First-principles data

reaction N2H4* → 2 NH2* on Mo(110) precovered with 1.7 PhEt per nm², 1.75 nm² cell, PhEt: ethylbenzene
functional: rev-vdW-DF2
remark: this method missed its lab check on clean surfaces' barriers; the search may have missed a lower arrangement of the layer
activation barrier from the adsorbed reactant: 0.30 eV
reverse activation barrier from the separately adsorbed products: 3.13 eV